Calculations on Ru3 W1 [No. 194] with PBEsol+DMFT yield a largest lasting magnetic moment of any d shell in the paramagnetic regime of 0.088 μB, a max. d-shell μ_inst of 1.547 μB and a mass enhancement factor of 1.141.
Calculations on Cu2 I4 Mn1 [No. 121] with PBEsol+DMFT yield a largest lasting magnetic moment of any d shell in the paramagnetic regime of 4.851 μB and a max. d-shell μ_inst of 4.866 μB.
With PBEsol+DMFT, we obtain for O1-nickel dioxide (+0.75% uniaxial strain along [1-100]) a largest lasting magnetic moment of any d shell in the paramagnetic regime of 0.000 μB and a max. d-shell μ_inst of 1.199 μB.
Calculations on CaTiO3 [R-3] with PBEsol+DMFT yield a largest lasting magnetic moment of any d shell in the paramagnetic regime of 0.000 μB and a max. d-shell μ_inst of 1.164 μB.
Calculations on Fe2 Pt1 [No. 65] with PBEsol+DMFT yield a largest lasting magnetic moment of any d shell in the paramagnetic regime of 2.216 μB and a max. d-shell μ_inst of 2.604 μB.
Calculations on Cu1 O4 Sr2 Zn1 [No. 123] with PBEsol+DMFT yield a largest lasting magnetic moment of any d shell in the paramagnetic regime of 0.536 μB, a max. d-shell μ_inst of 0.882 μB and a mass enhancement factor of 3.738.
Calculations on C1 O1 Ti2 [No. 141] with PBEsol+DMFT yield a largest lasting magnetic moment of any d shell in the paramagnetic regime of 0.079 μB, a max. d-shell μ_inst of 1.503 μB and a mass enhancement factor of 1.185.
Calculations on B2 RhAl [Pm-3m] (+2% uniaxial strain along [110]) with PBEsol+DMFT yield a largest lasting magnetic moment of any d shell in the paramagnetic regime of 0.053 μB, a max. d-shell μ_inst of 1.122 μB and a mass enhancement factor of 1.077.
Calculations on Nb1 O4 Sr2 [No. 139] with PBEsol+DMFT yield a largest lasting magnetic moment of any d shell in the paramagnetic regime of 0.372 μB, a max. d-shell μ_inst of 1.494 μB and a mass enhancement factor of 1.410.
With PBEsol+DMFT, we obtain for Au1 Fe4 Hf1 [No. 216] a largest lasting magnetic moment of any d shell in the paramagnetic regime of 1.558 μB, a max. d-shell μ_inst of 2.256 μB and a mass enhancement factor of 3.709.
Calculations on TiReSi [P-62m] with PBEsol+DMFT yield a largest lasting magnetic moment of any d shell in the paramagnetic regime of 0.019 μB, a max. d-shell μ_inst of 1.576 μB and a mass enhancement factor of 1.056.
With PBEsol+DMFT, we obtain for Mo1 Ta2 W4 [No. 166] a largest lasting magnetic moment of any d shell in the paramagnetic regime of 0.000 μB, a max. d-shell μ_inst of 1.705 μB and a mass enhancement factor of 1.011.
With PBEsol+DMFT, we obtain for Hf1 Nb1 O4 [No. 119] a largest lasting magnetic moment of any d shell in the paramagnetic regime of 0.618 μB, a max. d-shell μ_inst of 1.486 μB and a mass enhancement factor of 1.819.
With PBEsol+DMFT, we obtain for Al6 Fe4 Ir1 Ru1 [No. 139] a largest lasting magnetic moment of any d shell in the paramagnetic regime of 0.695 μB, a max. d-shell μ_inst of 1.775 μB and a mass enhancement factor of 1.772.
Calculations on Mn1 Ni5 [No. 65] with PBEsol+DMFT yield a largest lasting magnetic moment of any d shell in the paramagnetic regime of 3.483 μB and a max. d-shell μ_inst of 3.655 μB.
Calculations on MnTe [I-4m2] with PBEsol+DMFT yield a largest lasting magnetic moment of any d shell in the paramagnetic regime of 4.816 μB and a max. d-shell μ_inst of 4.835 μB.
Calculations on L10 NbIr with PBEsol+DMFT yield a largest lasting magnetic moment of any d shell in the paramagnetic regime of 0.082 μB, a max. d-shell μ_inst of 1.714 μB and a mass enhancement factor of 1.074.
With PBEsol+DMFT, we obtain for B6 Nb2 Y1 [No. 191] a largest lasting magnetic moment of any d shell in the paramagnetic regime of 0.011 μB, a max. d-shell μ_inst of 1.677 μB and a mass enhancement factor of 1.059.
With PBEsol+DMFT, we obtain for Ca2CuO3 [Immm] a largest lasting magnetic moment of any d shell in the paramagnetic regime of 0.750 μB and a max. d-shell μ_inst of 0.906 μB.
With PBEsol+DMFT, we obtain for Mn6 N1 [No. 162] (+0.8% biaxial strain in the (0001) plane) a largest lasting magnetic moment of any d shell in the paramagnetic regime of 0.601 μB, a max. d-shell μ_inst of 2.170 μB and a mass enhancement factor of 1.798.
Calculations on Pt3 V2 Zn1 [No. 123] (-1.5% uniaxial strain along [001]) with PBEsol+DMFT yield a largest lasting magnetic moment of any d shell in the paramagnetic regime of 0.431 μB, a max. d-shell μ_inst of 1.958 μB and a mass enhancement factor of 1.383.
With PBEsol+DMFT, we obtain for Si1 Ti1 W1 [No. 107] a largest lasting magnetic moment of any d shell in the paramagnetic regime of 0.066 μB, a max. d-shell μ_inst of 1.586 μB and a mass enhancement factor of 1.066.
With PBEsol+DMFT, we obtain for D03 triiron silicide a largest lasting magnetic moment of any d shell in the paramagnetic regime of 2.359 μB and a max. d-shell μ_inst of 2.619 μB.
With PBEsol+DMFT, we obtain for Ga1 V1 [No. 11] a largest lasting magnetic moment of any d shell in the paramagnetic regime of 0.248 μB, a max. d-shell μ_inst of 1.876 μB and a mass enhancement factor of 1.306.
Calculations on Hf1 Mg2 O6 Ti1 [No. 146] (-0.75% uniaxial strain along [0001]) with PBEsol+DMFT yield a largest lasting magnetic moment of any d shell in the paramagnetic regime of 0.000 μB and a max. d-shell μ_inst of 1.159 μB.
With PBEsol+DMFT, we obtain for L12 Fe3Pt (-3% biaxial strain in the (111) plane) a largest lasting magnetic moment of any d shell in the paramagnetic regime of 2.178 μB and a max. d-shell μ_inst of 2.590 μB.
Calculations on L21 MnCo2Ge with PBEsol+DMFT yield a largest lasting magnetic moment of any d shell in the paramagnetic regime of 3.404 μB and a max. d-shell μ_inst of 3.584 μB.
With PBEsol+DMFT, we obtain for C1 N3 V1 W3 [No. 25] a largest lasting magnetic moment of any d shell in the paramagnetic regime of 0.160 μB, a max. d-shell μ_inst of 1.716 μB and a mass enhancement factor of 1.104.
With PBEsol+DMFT, we obtain for Al3 Ti2 Zn1 [No. 65] a largest lasting magnetic moment of any d shell in the paramagnetic regime of 0.168 μB, a max. d-shell μ_inst of 1.662 μB and a mass enhancement factor of 1.167.
With PBEsol+DMFT, we obtain for NiCuAg3 [Cm] a largest lasting magnetic moment of any d shell in the paramagnetic regime of 0.348 μB, a max. d-shell μ_inst of 0.984 μB and a mass enhancement factor of 1.864.
With PBEsol+DMFT, we obtain for Au3 Fe1 [No. 139] a largest lasting magnetic moment of any d shell in the paramagnetic regime of 2.801 μB and a max. d-shell μ_inst of 2.882 μB.
With PBEsol+DMFT, we obtain for In1 Ni2 Pd1 Sb1 [No. 156] a largest lasting magnetic moment of any d shell in the paramagnetic regime of 0.097 μB, a max. d-shell μ_inst of 0.982 μB and a mass enhancement factor of 1.281.